amorphous InGaZnO4 quenched at 270 K/ps, Zn atom (neighbours O at 1.91, 1.91, 1.97 and 2.05 Å; nearest metal In at 2.93 Å), sample 4, generated by quenching, no defect introduced; r2SCAN (remark: not checked against measurements; a learned potential made the glass); initial-state ΔBE(Zn 1s) vs. the Zn mean in the defect-free film: -0.08 eV